{"compound": "wurtzite AlN", "space_group": "P6₃mc, no. 186", "system": "Nᵢ–B_{Al} complex, charge +2, Cs symmetry", "method": "PBEsol at r2SCAN's lattice", "mean distance from B to 3 N neighbours (for the defect's B) [Å]": 1.462, "mean distance from N to 2 N neighbours (for the defect's N) [Å]": 1.407}
{"compound": "wurtzite GaN", "space_group": "P6₃mc, no. 186", "system": "V_{Ga}–B_{Ga} complex, charge 0, C1 symmetry", "method": "RPBE at r2SCAN's lattice", "remark": "the ground state's spin is unsure", "mean distance from B to 3 N neighbours (for the defect's B) [Å]": 1.625}